Calculated properties

Within r²SCAN, KCu3S3 [P4/nmm] is found to have a magnetic moment of 0.00 μB/atom.